{"compound": "K₂Mg₇Sn₂As₈", "space_group": "P-4m2", "method": "r²SCAN+rVV10", "density [g/cm³]": 3.66, "cohesive energy [eV/atom]": 3.03}
{"compound": "BeInGeN3", "space_group": "Cc", "method": "r2SCAN", "volume [Å³/atom]": 11.0}
{"compound": "SrCaMgTeO₆", "space_group": "Pc", "system": "(100) face", "method": "r2SCAN", "surface energy [J/m2]": 1.44}
{"compound": "CdTe", "space_group": "Pm-3n", "method": "HSE06", "calculated least direct gap [eV]": 1.53, "calculated band gap with spin-orbit coupling [eV]": 1.35, "experiment": "CdTe (phase not stated): band gap 1.44 eV (298 K, one of two phases listed, phase not identified); CdTe (zincblende, F-43m): band gap 1.56 eV (300 K)"}
{"compound": "GdV₃O₆", "space_group": "Pnma", "method": "r2SCAN", "volume [Å³/atom]": 10.9}
{"compound": "K3TlNbO3F3", "space_group": "I4mm", "method": "r²SCAN+rVV10", "shear modulus [GPa]": 23, "Young's modulus [GPa]": 61}
{"compound": "Cu₂IrO₃", "space_group": "C2/m", "method": "r2SCAN", "shear modulus [GPa]": 32, "Young's modulus [GPa]": 91}
{"compound": "Na₂TiMoO₆", "space_group": "C2", "method": "HSE06", "calculated band gap [eV]": 4.13}
{"compound": "V₂Ga", "space_group": "P4/nmm", "method": "r2SCAN", "volume [Å³/atom]": 14.5}
{"compound": "Ba8Sb2Te2S3", "space_group": "C2/m", "method": "r²SCAN+rVV10", "net magnetic moment [μB/atom]": 0.07}
{"compound": "Hf₄TlGaPbN₂", "space_group": "Pmn2₁", "system": "compare: mixture", "method": "LDA against the same mixture relaxed again", "energy in LDA above the mixture of its competing phases [meV per atom]": 75}
{"compound": "As₇PO₂₀", "space_group": "P1", "method": "r2SCAN", "net magnetic moment [μB/atom]": 0.00}